With HSE06, we obtain for Ba3GaSb3 [Cmce] a computed energy gap of 0.66 eV.
Calculations on ordered Ga0.2Al0.8P [Cmc21] with HSE06 yield a computed energy gap of 2.54 eV.
Calculations on Ba3ZnTa2O9 [P-3m1] with HSEsol yield a computed energy gap of 5.01 eV.
Calculations on Bi2NiO4 [P4/ncc] with HSE06 yield a computed energy gap of 2.35 eV.
With HSE06, we obtain for IrSbTe [P213] a computed energy gap of 1.23 eV.
With TASK, we obtain for HfTa2Fe2CuInSb2 [Imm2] a computed energy gap of 0.91 eV.
With r²SCAN, we obtain for VSi4 [C222] a computed energy gap of 0.00 eV.
Calculations on Y2ZnF8 [I-4] with r²SCAN yield a computed energy gap of 6.92 eV.
Calculations on Li2GaRhTi2O8 [Cmc21] with HSE06 yield a computed energy gap of 2.94 eV.
With HSE06, we obtain for Li2Mo3S4 [P-1] a computed energy gap of 2.11 eV.
With r²SCAN, we obtain for Li3Bi3Te2O12 [Ia-3d] a computed energy gap of 3.63 eV.
With HSE06, we obtain for Na3O(OH) [Pnma] a computed energy gap of 3.06 eV.
With HSE06, we obtain for BaSnAs2 [I-42d] a computed energy gap of 0.89 eV.
Calculations on NaTa7Sn2C6 [P-3m1] with r²SCAN yield a computed energy gap of 0.00 eV.
With HSE06, we obtain for Cu2CdAl3PS5 [P-4] a computed energy gap of 2.60 eV.
With HSE06, we obtain for K2SbH [P31] a computed energy gap of 2.00 eV.